amorphous In-Ga-Zn-O (In:Ga:Zn = 2:1:1), O atom (bonded to 3 In; 2.63 Å from the defect) at an O vacancy holding one H (charge -1; as H on metal; the missing O was bonded to 1 In, 1 Ga and 1 Zn; nearest metals Ga at 1.5 Å, In at 1.8 Å, Zn at 2.1 Å, In at 3.6 Å and In at 3.6 Å) by r2SCAN (remark: such values missed their lab check; a learned potential made the glass; it may ionize in a larger cell; metals trap two of the electrons, and in HSE06 such forms are almost never as stable as charge +1) → quadrupole coupling C_Q of ¹⁷O 3.81 MHz, field-gradient asymmetry η 0.60
amorphous In-Ga-Zn-O (In:Ga:Zn = 3:1:2), Ga atom (bonded to 4 O; 2.62 Å from the defect) at an O vacancy with one H 2.1 Å away (charge -1; as H on metal; the missing O was bonded to 3 In; the metals nearest to the vacant site are In at 1.8 Å, In at 2.1 Å, In at 2.5 Å, In at 3.7 Å and In at 3.7 Å) by r2SCAN (remark: not checked against measurements; a learned potential made the glass; the structure isn't a minimum in HSE06; it may ionize in a larger cell; metals trap two of the electrons, and in HSE06 such forms are almost never as stable as charge +1; without the cell's charged background, about 0.2 eV higher per unit of positive charge; with the core hole its sign may differ) → initial-state Ga 1s binding-energy shift (relative to its element's mean in the defect-free film) -0.23 eV, initial-state Ga 1s binding-energy shift (relative to the same atom without the defect) 0.01 eV